compound  symmetry  case  method  remark  result  lab value
TiW  Cmmm  (010)-oriented surface, 13.7 Å film  PET-OMAD-S (machine-learned potential)  -  γ_surf 2.40 J/m²  -
AuAg₃  R3̄m  -  PET-OMat-S (machine-learned potential)  -  formation enthalpy -0.03 eV per atom  -
TaVN₂  Imm2  (100)-oriented surface, 8.5 Å film  DFT (PBEsol)  -  average distance from each atom to its closest neighbor 2.053 Å; film thickness measured between the outermost atomic centers 7.059 Å; shortest interatomic distance 1.954 Å  -
M'-YTaO4  P2/c  N substituting for O (4-fold site), 6.25% N  DFT (PBE)  -  unit-cell parameter a 5.115 Å; b-axis length 5.532 Å; cell length c 5.397 Å; mean dopant–nearest-neighbour distance 2.006 Å; relative variation of the volume per atom 0.492 %  -
KLaTiO₄  P4/nmm  (100)-oriented surface, 3.8 Å film  DFT (PBEsol)  -  γ_surf 0.72 J/m²  -
ordered GaP₀.₄As₀.₄Sb₀.₂  Cm  Fe(Ga) center (next to 3 P and 1 Sb), 1 in 15  DFT (PBE)  -  unit-cell parameter a 6.982 Å; b-axis length 4.032 Å; cell length c 16.81 Å; average distance from the dopant site to its 4 nearest neighbors 2.410 Å; relative variation of the volume per atom -1.334 %  -
S-phase MgCuAl₂  -  (001)-oriented surface, 14.1 Å film  DFT (PBEsol)  -  average distance from each atom to its closest neighbor 2.524 Å; film thickness measured between the outermost atomic centers 13.31 Å; shortest interatomic distance 2.464 Å  -
ZrGeSb  P4/nmm  (101) surface, 10.4 Å film  DFT (LDA)  -  γ_surf 1.43 J/m²  -
MgAl₇  R3̄m  -  PET-MAD-S 1.6 (machine-learned potential)  -  elastic stiffness c44 36.90 GPa  -
In5GaPAs5  P3m1  S substituting for As (site 2 of 5), 1 in 15  SevenNet-0 (machine-learned potential)  -  substitution energy -0.38 eV  -
Ge₃SSeTe  Cm  (010)-oriented surface, 6.0 Å film  DFT (PBE)  -  conduction band minimum below the vacuum level 4.24 eV  -
Cd₄Zn₂TeS₅  C2  -  DFT (PBEsol)  -  GH 20.87 GPa; Young's modulus (Voigt–Reuss–Hill average) 56.23 GPa; maximum phonon frequency at Γ (simulation cell) 301.7 cm^-1; mixing energy relative to Cd₂ZnTe₃ and Cd₂ZnS₃ in the C2 structure 20.21 meV/atom; νH 0.347; longitudinal acoustic velocity (polycrystalline average) 4.227 km s⁻¹  -
MgZn3O4  P3m1  -  DFT (PBE)  -  unit-cell parameter a 3.293 Å; cell length c 10.52 Å; crystal density 4.782 g/cm³; average distance from each atom to its closest neighbor 1.999 Å; shortest interatomic distance 1.985 Å  -
ordered Na₀.₅Li₀.₅SbSe₂  Cm  (010)-oriented surface, 5.7 Å film  SCAN  doubtful: it includes the strain energy of another functional's geometry  γ_surf 0.15 J/m²  -
NiAs-type chromium monotelluride  -  -  DFT (PBE)  -  unit-cell parameter a 4.117 Å; cell length c 6.262 Å; crystal density 6.490 g/cm³; average distance from each atom to its closest neighbor 2.846 Å; shortest interatomic distance 2.846 Å  a = 3.989, c = 6.223 Å (NiAs type)
AuCuSn₈  C222  (010)-oriented surface, 5.9 Å film  DFT (PBE)  -  E_vac − EF 3.70 eV  -